DFT results

monoclinic AgCu3 (C2/m), biaxial ε_∥ = +2.4%, (001) plane / r2SCAN meta-GGA / largest Ag–ligand distance in the first coordination shell: 2.737 Å / out-of-plane strain ε_⊥ for the (001) orientation: -3.635 %
monoclinic Co3Fe2Ga (C2/m) / DFT-LDA / magnetization M: 1.53 Bohr magnetons per atom
V2InN (P63/mmc) / GGA-PBEsol / mass density: 7.495 g/cm^3 / mean NN distance: 2.215 Å / lattice parameter a: 2.990 Å / lattice parameter c: 13.20 Å / average of the 3 shortest interatomic distances from the V site: 1.994 Å
trigonal SeTeV (P3m1) / r2SCAN+rVV10 / magnetization M: 0.40 Bohr magnetons per atom
SnPbCd6Se6Te2 (Pm) / GGA-PBEsol / mass density: 7.285 g/cm^3 / mean NN distance: 2.866 Å / lattice parameter a: 7.129 Å / lattice constant b: 4.113 Å / lattice parameter c: 13.65 Å / conventional unit cell angle β: 100.0 deg
tetragonal OSeZn2 (P-4m2) / DD-RSH-CAM / calculated direct gap E_g,dir: 2.002 eV
rhombohedral B3PTa4 (R-3m) / r2SCAN meta-GGA / enthalpy of formation: -0.70 eV atom⁻¹
InBiSb2S3Te3 (Cm), Cm order with 100% unlike pairs / r2SCAN+D3(BJ) / volume: 29.2 Å3/atom
orthorhombic NbRu3Ta (Cmmm) / r2SCAN meta-GGA / volume: 15.7 Å3/atom
monoclinic Ag2AuSb4 (C2/m) / GGA-PBEsol / volume: 24.2 Å3/atom
tetragonal Co5Ga2Mn (I4/mmm) / MS-PBEl / magnetization M: 1.28 Bohr magnetons per atom
orthorhombic Cu4Ni3Ru (Cmm2), +3.38% shear, axes [010] and [100] / vdW-DF-C09 / magnetization M: 0.13 Bohr magnetons per atom
orthorhombic Ge2Ni3RuSi2 (Amm2), +1% strain applied along the [010] axis / r2SCAN meta-GGA / lattice parameter a: 3.056 Å / lattice constant b: 6.798 Å / lattice parameter c: 9.700 Å / mass density: 7.886 g/cm^3 / mean NN distance: 2.367 Å / minimum first-shell distance around Ge: 2.374 Å
InAl4P4Sb (R3m) / GGA-PBEsol / volume: 23.0 Å3/atom
orthorhombic C3TaTiV (Imm2) / r2SCAN meta-GGA / calculated VBM–CBM gap: 0.00 eV
Co3Cu2Al (C2/m) / SevenNet-0 (machine-learned potential) / Hill shear modulus: 53.38 GPa / E_Hill: 144.1 GPa / Poisson's ratio (Hill): 0.349 / longitudinal sound velocity v_l (polycrystalline): 5.385 km s⁻¹ / polycrystalline transverse sound velocity: 2.590 km s⁻¹ / θ_D^el: 384.0 K